Computed values

[r²SCAN+rVV10] GaMe3 adsorbed on α-cristobalite SiO2(101) with 2.4 OSiMe3 and 2.4 OH per nm², coverage 0.61 per nm², intact (remark: not checked against measurements; distant slab atoms move, so it may depend on the cell's size; one of several forms of this termination): E_ads (negative for stable adsorption) = -0.68 eV